Simulation summary

crystal, space group, functional, result
BiCuP2Se6, P-31c, r²SCAN+rVV10, mean Bader basin volume (Bi) 23.8 Å³; mean Bader basin volume (Cu) 13.4 Å³; mean Bader basin volume (P) 15.2 Å³; mean Bader basin volume (Se) 29.8 Å³
orthorhombic Pd5PtSn2 intermetallic, Pbam, DFT (r2SCAN), mean Bader basin volume (Pd) 16.0 Å³; mean Bader basin volume (Pt) 18.5 Å³; mean Bader basin volume (Sn) 15.1 Å³
monoclinic La11Fe4Ge6 (lanthanum iron germanide), C2/m, DFT (r2SCAN), mean Bader basin volume (La) 26.1 Å³; mean Bader basin volume (Fe) 20.1 Å³; mean Bader basin volume (Ge) 33.3 Å³
rhombohedral K2Hf(IO3)6, R-3, DFT (r2SCAN), mean Bader basin volume (K) 20.0 Å³; mean Bader basin volume (Hf) 9.9 Å³; mean Bader basin volume (I) 16.7 Å³; mean Bader basin volume (O) 15.7 Å³
BaAgScSe2S, Cmcm, DFT (r2SCAN), mean Bader basin volume (Ag) 19.0 Å³; mean Bader basin volume (Ba) 26.3 Å³; mean Bader basin volume (Sc) 11.2 Å³; mean Bader basin volume (Se) 32.4 Å³; mean Bader basin volume (S) 25.7 Å³
orthorhombic LaAuO3 (lanthanum gold oxide), Pbcm, DFT (r2SCAN), mean Bader basin volume (La) 17.9 Å³; mean Bader basin volume (Au) 19.0 Å³; mean Bader basin volume (O) 12.9 Å³
monoclinic ZnCoP2O7, C2, r²SCAN+U, mean Bader basin volume (Zn) 9.4 Å³; mean Bader basin volume (Co) 9.8 Å³; mean Bader basin volume (P) 2.7 Å³; mean Bader basin volume (O) 13.4 Å³
triclinic LuMoO4Br, P-1, DFT (r2SCAN), mean Bader basin volume (Lu) 12.4 Å³; mean Bader basin volume (Mo) 10.6 Å³; mean Bader basin volume (O) 15.6 Å³; mean Bader basin volume (Br) 34.6 Å³
monoclinic La2Ru2Ge (lanthanum ruthenium germanide), C2/c, DFT (r2SCAN), mean Bader basin volume (La) 22.0 Å³; mean Bader basin volume (Ru) 22.1 Å³; mean Bader basin volume (Ge) 21.1 Å³
orthorhombic AgMgUS4 (silver magnesium uranium sulfide), Imma, DFT (r2SCAN), mean Bader basin volume (Ag) 22.1 Å³; mean Bader basin volume (Mg) 5.7 Å³; mean Bader basin volume (U) 18.5 Å³; mean Bader basin volume (S) 28.6 Å³
triclinic C16H12N2O4PbS, P-1, r²SCAN+rVV10, mean Bader basin volume (N) 13.7 Å³; mean Bader basin volume (H) 6.0 Å³; mean Bader basin volume (Pb) 22.5 Å³; mean Bader basin volume (C) 9.1 Å³; mean Bader basin volume (O) 16.3 Å³; mean Bader basin volume (S) 24.6 Å³
hexagonal Ag2Bi2Al2S3Cl8, P-62c, r²SCAN+rVV10, mean Bader basin volume (Ag) 21.4 Å³; mean Bader basin volume (Bi) 24.2 Å³; mean Bader basin volume (Al) 4.5 Å³; mean Bader basin volume (S) 23.6 Å³; mean Bader basin volume (Cl) 32.6 Å³
LiPaPd2As2, P-3m1, DFT (r2SCAN), mean Bader basin volume (Li) 3.2 Å³; mean Bader basin volume (Pa) 20.6 Å³; mean Bader basin volume (Pd) 19.5 Å³; mean Bader basin volume (As) 20.4 Å³
monoclinic Na5InS4 (sodium indium sulfide), P2_1/m, DFT (r2SCAN), mean Bader basin volume (Na) 10.0 Å³; mean Bader basin volume (In) 19.3 Å³; mean Bader basin volume (S) 40.6 Å³
orthorhombic Mg6PtCu2 intermetallic, Immm, DFT (r2SCAN), mean Bader basin volume (Mg) 7.5 Å³; mean Bader basin volume (Pt) 48.4 Å³; mean Bader basin volume (Cu) 33.0 Å³
trigonal RbCoTeO6, P312, r²SCAN+U, mean Bader basin volume (Rb) 27.0 Å³; mean Bader basin volume (Co) 6.5 Å³; mean Bader basin volume (Te) 8.8 Å³; mean Bader basin volume (O) 15.1 Å³
CaAu2F8, Pnnm, DFT (r2SCAN), mean Bader basin volume (Ca) 11.9 Å³; mean Bader basin volume (Au) 18.6 Å³; mean Bader basin volume (F) 15.1 Å³
tetragonal Y2Cu4AuGa3 intermetallic, P-4m2, DFT (r2SCAN), mean Bader basin volume (Y) 15.9 Å³; mean Bader basin volume (Cu) 16.0 Å³; mean Bader basin volume (Au) 23.4 Å³; mean Bader basin volume (Ga) 17.5 Å³
monoclinic C14H16ClNO2, P2_1, r²SCAN+rVV10, mean Bader basin volume (C) 8.8 Å³; mean Bader basin volume (H) 6.6 Å³; mean Bader basin volume (O) 16.4 Å³; mean Bader basin volume (N) 10.4 Å³; mean Bader basin volume (Cl) 29.9 Å³
monoclinic Yb5Pd2 intermetallic, C2/c, DFT (r2SCAN), mean Bader basin volume (Yb) 23.5 Å³; mean Bader basin volume (Pd) 36.8 Å³
monoclinic V9Fe3Ga4 intermetallic, Pm, DFT (r2SCAN), mean Bader basin volume (V) 11.5 Å³; mean Bader basin volume (Fe) 13.9 Å³; mean Bader basin volume (Ga) 15.6 Å³
cubic Ca2PtAg intermetallic, Fm-3m, DFT (r2SCAN), mean Bader basin volume (Ca) 13.6 Å³; mean Bader basin volume (Pt) 34.8 Å³; mean Bader basin volume (Ag) 28.1 Å³
La16Co5Ir3, Cm, DFT (r2SCAN), mean Bader basin volume (La) 33.0 Å³; mean Bader basin volume (Co) 27.2 Å³; mean Bader basin volume (Ir) 34.5 Å³
TlP2IO8, C2/m, DFT (r2SCAN), mean Bader basin volume (Tl) 31.6 Å³; mean Bader basin volume (P) 3.0 Å³; mean Bader basin volume (I) 12.6 Å³; mean Bader basin volume (O) 16.3 Å³
Ca4PS2Cl, I4/mmm, DFT (r2SCAN), mean Bader basin volume (Ca) 13.7 Å³; mean Bader basin volume (P) 37.7 Å³; mean Bader basin volume (S) 34.3 Å³; mean Bader basin volume (Cl) 29.8 Å³
tetragonal BaNi4As3 (barium nickel arsenide), P4/mmm, DFT (r2SCAN), mean Bader basin volume (Ba) 25.8 Å³; mean Bader basin volume (Ni) 12.7 Å³; mean Bader basin volume (As) 21.0 Å³
monoclinic NiP4 (nickel phosphide), P2_1/c, DFT (r2SCAN), mean Bader basin volume (Ni) 11.2 Å³; mean Bader basin volume (P) 16.1 Å³
triclinic MgMn5Cr(PO4)6, P1, r²SCAN+U, mean Bader basin volume (Mg) 4.9 Å³; mean Bader basin volume (Mn) 9.8 Å³; mean Bader basin volume (Cr) 7.8 Å³; mean Bader basin volume (P) 2.8 Å³; mean Bader basin volume (O) 14.9 Å³
monoclinic Cu3Te4 (copper telluride), C2/m, r²SCAN+rVV10, mean Bader basin volume (Cu) 14.4 Å³; mean Bader basin volume (Te) 30.7 Å³
trigonal CaYPuO6 (calcium yttrium plutonium oxide), P-31c, r²SCAN+U, mean Bader basin volume (Ca) 12.8 Å³; mean Bader basin volume (Y) 12.9 Å³; mean Bader basin volume (Pu) 13.1 Å³; mean Bader basin volume (O) 15.7 Å³
tetragonal Y3Sb2As, I4/mmm, r²SCAN+rVV10, mean Bader basin volume (Y) 16.4 Å³; mean Bader basin volume (Sb) 40.7 Å³; mean Bader basin volume (As) 36.5 Å³
monoclinic Ba2Ni2ClF7, P2_1/m, r²SCAN+U, mean Bader basin volume (Ba) 23.4 Å³; mean Bader basin volume (Ni) 8.9 Å³; mean Bader basin volume (Cl) 26.5 Å³; mean Bader basin volume (F) 13.6 Å³